Q: What does optB88-vdW give for Al2Sc3N5(110) [I4/mmm, no. 139] (t_film = 6.5 Å)?
A: The electron affinity is 2.60 eV.